Computed values

[r²SCAN] dangling bond on an N atom bonded to two Si, near the Si3N4–Si(001) interface, 1.6 Å into the amorphous Si3N4 from interface 1, total charge 0, reaction: N-H + H′2 → N-H′ + HH′ (remark: one path at one site in one model; more than one step, with one saddle converged; only H's modes are counted; not checked against measurements): zero-point correction to the forward barrier (with hydrogen) = -0.050 eV, zero-point correction to the forward barrier (with deuterium) = -0.035 eV, zero-point correction to the reverse barrier (with hydrogen) = -0.051 eV, zero-point correction to the reverse barrier (with deuterium) = -0.036 eV, zero-point correction to the reaction energy (with hydrogen) = 0.001 eV, zero-point correction to the reaction energy (with deuterium) = 0.001 eV
[HSE06] N-decorated O vacancy close to the interface of HfO2 on Si(001), 0.3 Å into the amorphous HfO2 from interface 1, the upper (001) face of Si against HfO2 (remark: one site in one model; shallow levels aren't counted; includes a wider rearrangement of the stack): stable charge with the Fermi level at the VBM of Si = 1 e, stable charge with the Fermi level at the CBM of Si = -1 e
[r2SCAN+rVV10] otherwise Cl-covered Si(001)-2×1 with rebonded SB steps, reaction Br* + H* → HBr(g) (recombinative desorption) at two neighbouring rebonded atoms at a step's foot (Si-Br and Si-H), 4.73 nm² cell (remark: the saddle may be that of another motion): Br-H distance at the transition state (a bond that the reaction forms) = 1.43 Å, Si-H distance at the transition state (a bond that the reaction breaks) = 3.79 Å, Si-Br distance at the transition state (a bond that the reaction breaks) = 2.64 Å, lower bound on the transition state's imaginary frequency = 263 cm-1
[harmonic transition-state theory on rev-vdW-DF2] loss of one H atom from adsorbed NH3 to the Al/Sc-terminated Al3Sc(111) surface, leaving NH2* and H* (remark: this method missed its lab check on barriers): log10 of the forward rate constant in s⁻¹ (200 °C) = 0.7, log10 of the forward rate constant in s⁻¹ (300 °C) = 2.6, log10 of the forward rate constant in s⁻¹ (400 °C) = 4.0, log10 of the backward rate constant in s⁻¹ (300 °C, per site at unit coverages) = -1.2, log10 of the reaction probability per collision from the gas (300 °C) = -4.1
[ωB97X-D3(BJ)] gaseous PtCl2(CO)2, name: dicarbonyldichloroplatinum: zero-point energy = 0.541 eV, lowest harmonic wavenumber = 83 cm-1, highest harmonic wavenumber = 2276 cm-1
[LAK on r2SCAN geometries] a-InGaZnO4 (cooling rate 270 K/ps), Zn atom (bonded to 4 O; 3.80 Å from the defect) at interstitial H (charge -1; as H on metal; nearest metals In at 1.8 Å, Zn at 2.1 Å, In at 2.8 Å, Ga at 3.1 Å and Zn at 3.3 Å) (remark: such values missed their lab check; a learned potential made the glass; usually not the lowest form at this charge; includes a lasting rearrangement of the glass): quadrupole coupling C_Q of ⁶⁷Zn = -27.3 MHz
[transition-state theory on ωB97M-V//r2SCAN+rVV10] α-cristobalite SiO2(101) with 4.9 single silanols per nm², reaction O-AlMe2* + N2O → O-AlMe(OMe)* + N2 (oxidant's insertion; following O-H* + AlMe3 → O-AlMe2* + CH4; the grafted Al is bonded to one O and one OH of the surface), 1.63 nm² cell (remark: not checked against measurements): log10 of the rate of crossing the barrier in s⁻¹ (from the gas at 1 Torr, per free site, 100 °C) = -18.1, log10 of the rate of crossing the barrier in s⁻¹ (from the gas at 1 Torr, per free site, 200 °C) = -13.5, log10 of the rate of crossing the barrier in s⁻¹ (from the gas at 1 Torr, per free site, 300 °C) = -10.5, log10 of the rate of crossing the barrier in s⁻¹ (from the gas at 1 Torr, per free site, 400 °C) = -8.4, log10 of the rate constant of crossing the barrier in s⁻¹ (from the adsorbed state, 100 °C) = -12.1, log10 of the rate constant of crossing the barrier in s⁻¹ (from the adsorbed state, 200 °C) = -6.8
[ωB97M-V//ωB97X-D3(BJ)] gas-phase dissociation BMe(NMe2)⁻ → BMe + NMe2⁻ (remark: not checked against measurements; more diffuse functions might bind the anion more; the ion is at best metastable): dissociation energy at 0 K = 3.47 eV
[HSE06] B-tantalum pentoxide (C2/c, #15), B interstitial (B_{i}) (remark: a lower state may be missing; this method missed its lab check on levels): zero phonon line (hole capture at charge +2) = 4.16 eV, relaxation energy (hole capture at charge +2) = 0.85 eV, mean phonon energy (hole capture at charge +2) = 92 meV, lower bound on the Huang Rhys factor (hole capture at charge +2) = 9.2, classical barrier to nonradiative capture (hole capture at charge +2) = 3.22 eV, emission peak if radiative (hole capture at charge +2) = 3.31 eV
[HISS] monoclinic zirconia (P21/c, #14), substitutional S impurity at the O site (SO), oxygen site having 3 zirconium neighbours, mean distance 2.09 Å, excess of spin-up over spin-down worth 1 μB at charge +1 and 0 μB at charge 0 (remark: it has rearranged away from the named sites; one charge is never the lowest (negative U); from an extrapolated curve; such barriers missed their lab check, and real ones can be far lower): classical capture barrier from the configuration-coordinate curves (electron capture at charge +1) = 0.90 eV
[ωB97M-V/SMD//B3LYP-D4 with no outer waters] aqueous conversion of [Co(NO3)(OH)(H2O)4] (octahedral, quartet, ligand bound by 1 O) to [Co(NO3)(OH)(H2O)3] (octahedral, quartet, ligand bound by 2 O), balanced by liquid water; ligand, in any protonation state: nitrate (remark: not checked against measurements): standard Gibbs energy change at 25 °C = -5.7 kJ/mol
[r2SCAN+rVV10//rev-vdW-DF2] the reaction Ta((CH3)3CN)* → Ta(CH3C(CH2)(CH3)N)* + H* on N-terminated ε-TaN(10-11) (remark: this method puts whole depositions too far uphill): reaction energy (each species adsorbed separately) = -1.06 eV
[LAK on r2SCAN geometries] amorphous In-Ga-Zn-O (In:Ga:Zn = 3:1:2), O atom (of those within 4 Å) whose 1s level changes most at interstitial H (charge -1) (remark: such values missed their lab check; a learned potential made the glass; some sites aren't minima in HSE06; some sites include a lasting rearrangement of the glass; most sites probably have a lower form): size of the quadrupole coupling C_Q of ¹⁷O (mean over 22 sites) = 3.69 MHz, size of the quadrupole coupling C_Q of ¹⁷O (lowest of 22 sites) = 1.43 MHz, size of the quadrupole coupling C_Q of ¹⁷O (highest of 22 sites) = 5.98 MHz, scatter (1σ) of the size of the quadrupole coupling C_Q of ¹⁷O (over 22 sites) = 1.11 MHz, size of the quadrupole coupling C_Q of ¹⁷O (mean over the 7 sites where it's bonded to 2 In and 1 Ga) = 4.15 MHz, size of the quadrupole coupling C_Q of ¹⁷O (mean over the 4 sites where it's bonded to 2 In and 1 Zn) = 4.58 MHz
[r²SCAN] silicon carbide (SiC) (P63mc, #186), interstitial Si at the C core of the basal 30° Shockley partial, 4H polytype, Burgers vector 1/3⟨1-100⟩, line along ⟨11-20⟩, glide plane (0001), core structure: glide set, with its core atoms paired along the line, one defect per 12.3 Å of line (remark: this method missed its lab check in Si; the core shifts or is rebuilt, so it depends on the defects' spacing): binding energy to the dislocation (positive if they attract, Fermi level 0.44 eV above the valence band) = 5.45 eV, binding energy to the dislocation (positive if they attract, Fermi level 1.85 eV above the valence band) = 7.22 eV
[r2SCAN+rVV10] Sb-doped wurtzite GaN with Sb on 16.7% of cation sites, 0 GPa, Ga40Sb8N48 quasirandom supercell, single configuration (remark: not checked against measurements; the gap is narrow, which makes responses unsure): electromechanical coupling kt² = 0.1 %
[harmonic transition-state theory on rev-vdW-DF2] the reaction SiBrI3* → SiBrI2* + I* on Si-terminated hexagonal MoSi2(10-11) (remark: this method missed its lab check on barriers): log10 of the forward rate constant in s⁻¹ (200 °C) = 8.5, log10 of the forward rate constant in s⁻¹ (300 °C) = 9.3, log10 of the forward rate constant in s⁻¹ (400 °C) = 9.9, log10 of the reaction probability per collision from the gas (300 °C) = -2.3